Simulation summary

The (101) surface of Hf₃Mn₂Pd intermetallic [P4/mmm] (t_film = 9.0 Å) was studied in AM05, where its net spin moment equals 0.41 μB/atom.

Fe₇Ir intermetallic [I4/mmm] was studied in r²SCAN, where its net spin moment equals 2.51 μB/atom.

Within PBEsol+U, a (001) film of NdTe (about 10 Å thick) (remark: doubtful: the run may have ended in a false, metastable or unconverged electronic or spin state) is found to have a net spin moment of 1.99 μB/atom.

The (100) surface of WVO₄ (tungsten vanadium oxide) [Pmn2₁] (t_film = 5.6 Å) was studied in HSE, where its net spin moment equals 0.33 μB/atom.

VCrPt₆ intermetallic [P4/mmm] was studied in WC, where its net spin moment equals 0.49 μB/atom.

Within GGA-PBEsol, a (110) surface slab of CoPt₂Cu intermetallic (thickness ~8 Å, Al replacing the outermost Co atoms) is found to have a net spin moment of 0.32 μB/atom.

V₇Fe₆ intermetallic [R3̄m] was studied in GGA-PBEsol, where its net spin moment equals 0.33 μB/atom.

Within HISS, the (001) surface of Ni₂Cu intermetallic [I4₁/amd] (t_film = 15.7 Å) is found to have a net spin moment of 0.57 μB/atom.

Within HISS, MoTlOI₄ [C2] (remark: not the ground state) is found to have a net spin moment of 0.14 μB/atom.

The (110) surface of Pd₂Ni intermetallic [Immm] (t_film = 10.8 Å) was studied in r²SCAN, where its net spin moment equals 0.54 μB/atom.

Within LDA+U, NpS [Fm-3m] is found to have a net spin moment of 2.15 μB/atom.

Within GGA-PBEsol, the (010) surface of CoPt2Cu4 [Immm] (5.4 Å film) is found to have a net spin moment of 0.32 μB/atom.

Within HISS, Tl₄Cr₂F₂I₅Cl [C2/m] is found to have a net spin moment of 0.57 μB/atom.

Within GGA-PBEsol, the (0001) surface of CoTiO3 [R-3] (4.6 Å film) is found to have a net spin moment of 0.60 μB/atom.

Within GGA-PBEsol, the (100) surface of ScFe₄As₂ (scandium iron arsenide) [P4₂/mnm] (t_film = 10.4 Å) is found to have a net spin moment of 0.82 μB/atom.

A freestanding sheet of MnSbTe [P3m1] (N = 2 layers) was studied in LDA, where its net spin moment equals 0.91 μB/atom.

Within HSE, a (001) surface slab of ErTiGe (erbium titanium germanide) (thickness ~8 Å, La replacing the outermost Er atoms) is found to have a net spin moment of 0.27 μB/atom.

Within r²SCAN, Zr2VFe3 [P63/mmc] (remark: doubtful) is found to have a net spin moment of 0.63 μB/atom.

The (001) surface of K2NiF4-type Sr₂VO₄ (t_film = 12.6 Å) was studied in r²SCAN, where its net spin moment equals 0.14 μB/atom.

Within r²SCAN+D3(BJ)-ATM, the (001) surface of VNbO4 [I41/a] (10.1 Å film) is found to have a net spin moment of 0.33 μB/atom.

A (100) surface slab of ZrAu₂ intermetallic (thickness ~7 Å, Cu replacing the outermost Au atoms) was studied in HSE, where its net spin moment equals 0.19 μB/atom.

Within BLYP+SOC, the (001) surface of MnFe₃Ni₂ intermetallic [C2/m] (t_film = 5.2 Å) is found to have a net spin moment of 2.16 μB/atom.

Within r²SCAN, SmCo₂Si₂ (samarium cobalt silicide) [I4/mmm] is found to have a net spin moment of 1.15 μB/atom.

Ti₂MnS₆ (titanium manganese sulfide) [C2/m] was studied in TASK, where its net spin moment equals 0.33 μB/atom.

Within TASK, InMnF₃ (indium manganese fluoride) [Ama2] (remark: not the ground state) is found to have a net spin moment of 1.00 μB/atom.

The (100) surface of CoCrAs2 [Pmn21] (5.2 Å film) was studied in rMS-RPBEl, where its net spin moment equals 0.98 μB/atom.

The (0001) surface of Fe₆Co intermetallic [R3̄m] (t_film = 11.3 Å) was studied in HISS (remark: doubtful: the cells may be in different spin or electronic states, so their differences needn't come from the stated change), where its net spin moment equals 2.71 μB/atom.

The (010) surface of Gd₂B₃C₂ [Cmmm] (t_film = 6.8 Å) was studied in r²SCAN, where its net spin moment equals 2.06 μB/atom.

The (100) surface of CoGaGe (cobalt gallium germanide) [P4/nmm] (t_film = 11.8 Å) was studied in GGA-PBEsol, where its net spin moment equals 0.02 μB/atom.

Within r²SCAN, the (110) surface of Ti₃Ru intermetallic [Fm3̄m] (t_film = 8.8 Å) is found to have a net spin moment of 0.72 μB/atom.

Within HSE, a (001) film of Cr2ZrS4 (about 11 Å thick (on the ordered crystal's own axes), with Te for the outermost S) is found to have a net spin moment of 0.46 μB/atom.

FeCo₈Ni₃ intermetallic [P3̄1m] was studied in GGA-PBEsol, where its net spin moment equals 1.45 μB/atom.